Calculated properties

crystal, space group, system, theory, result
Ag2AlSbS4, #1, -, DFT-r2SCAN, frequency of the highest polar LO mode 494 1/cm
SrOs2P2, #139, -, DFT-r2SCAN, nearest-neighbour bond length d(Os–P) 2.33 Å; nearest-neighbour bond length d(Sr–P) 3.33 Å
L12 YPt3, Pm-3m, -, DFT-r2SCAN, electron-phonon coupling strength 0.28; Σλ_ν/λ for the three lowest phonon branches (ν = 1–3) 45 %; superconducting critical temperature T_c 0.00 K; anisotropic T_c 0.00 K; Sommerfeld constant γ including the electron-phonon factor (1 + λ) 8.7 mJ/(K² mol of formula units); density of states at the Fermi level for both spins 0.72 per eV per atom
Ga4SnO8, #12, at 300 K, DFT-r2SCAN, "median v_g (heat carriers, lowest-κ direction) 2.5 km s⁻¹; median relaxation time τ of the heat carriers in the most thermally resistive direction 22 ps"